First-principles data

rhombohedral Sr$_{3}$Tc$_{2}$O$_{8}$ (R-3m, rhombohedral)
functional: GGA-PBEsol
ΔE$_{f}$: -2.14 eV/atom

Fe2CoPt5Ni2 (P4mm)
functional: PET-OMat-S (machine-learned potential)
ΔE$_{f}$: -0.16 eV/atom

monoclinic Tm$_{3}$Mn$_{3}$C (P2$_{1}$/c, monoclinic)
functional: GGA-PBE
ΔE$_{f}$: 0.03 eV/atom

ErFeNiSi2 (I-4m2)
functional: MACE-MPA-0 (machine-learned potential)
ΔE$_{f}$: -0.77 eV/atom

monoclinic ordered Sn$_{0.25}$Si$_{0.75}$O$_{2}$ (C2/m, monoclinic), ordered, space group Cm
functional: SevenNet-0+D3(BJ) (machine-learned potential)
ΔE$_{f}$: -2.42 eV/atom

orthorhombic InB$_{3}$N$_{4}$ (Pmm2, orthorhombic)
functional: SevenNet-0 (machine-learned potential)
remark: doubtful: it includes the strain energy of another functional's geometry
ΔE$_{f}$: -0.22 eV/atom

trigonal HfTiTaN$_{3}$ (P-3m1, trigonal), P-3m1 ordering, 0% unlike pairs
functional: optB88-vdW
remark: doubtful: it includes the strain energy of another functional's geometry
ΔE$_{f}$: -1.62 eV/atom

L11 AgSbTe$_{2}$
functional: r²SCAN
ΔE$_{f}$: -0.10 eV/atom
expt.: AgSbTe2 (Fm-3m): formation enthalpy = -44.5 kJ/mol (298 K, EMF)